According to DFT (PBEsol), the ordered PbSe0.75Te0.25 (100) surface [Imm2] (15.5 Å film) has an E_vac − E_CBM of 4.07 eV. At the r2SCAN meta-GGA level, the ordered Cd0.8Zn0.2S (010) surface [Imm2] (10.2 Å film) shows an E_vac − E_CBM of 4.11 eV. At the SG4 level, the (010) surface of Pb7S5Se2 [P-1] (8.5 Å film) shows an E_vac − E_CBM of 3.70 eV. According to r²SCAN+D3(BJ), a sheet of HfS2 [R-3m] (2 layers) has an E_vac − E_CBM of 5.18 eV. At the HSE06 hybrid DFT level, the (100) surface of GdZnAsO [P4/nmm] (5.9 Å film) shows an E_vac − E_CBM of 2.91 eV. At the HLE16 level, the LaScNiS3 (010) surface [P21/m] (3.7 Å film) shows an E_vac − E_CBM of 5.36 eV. According to DFT (PBEsol), the Rb5H3Cl2 (100) surface [C2/m] (6.2 Å film) has an E_vac − E_CBM of 1.28 eV. According to PBEsol+D3(BJ), the InAs (001) surface [P42/mnm] (6.5 Å film) has an E_vac − E_CBM of 4.62 eV. Experiment gives InAs (cubic, F-43m) an electron affinity of 4.9 eV. According to r2SCAN meta-GGA, the Co2V2O7 (110) surface [C2/m] (9.8 Å film) has an E_vac − E_CBM of 5.25 eV. At the r2SCAN meta-GGA level, the (101) surface of Tl2PtCl4Br2 [I4/mmm] (11.4 Å film) shows an E_vac − E_CBM of 5.21 eV. According to DFT (PBEsol), the (100) surface of InAl4P5 [I-4] (13.1 Å film) (remark: doubtful: the cell isn't fully relaxed) has an E_vac − E_CBM of 4.46 eV. At the r2SCAN meta-GGA level, the LaSeO3F (001) surface [P21/m] (6.7 Å film) shows an E_vac − E_CBM of 1.40 eV. At the r2SCAN meta-GGA level, the MgZrN2 (101) surface [I41/amd] (12.0 Å film) shows an E_vac − E_CBM of 2.77 eV. According to r2SCAN meta-GGA, the PbS (11-20) surface [P63/mmc] (8.1 Å film) has an E_vac − E_CBM of 3.40 eV. When PbS (Fm-3m) is measured, the electron affinity is 4.6 eV (300 K). At the r2SCAN meta-GGA level, a sheet of Ca2PbI6 [P-31m] (1 layer) shows an E_vac − E_CBM of 2.82 eV. According to r2SCAN meta-GGA, a (010) surface slab of CdNiF4 (about 10 Å thick ({110} on the underlying tetragonal axes), with Br for the outermost F) has an E_vac − E_CBM of 5.00 eV.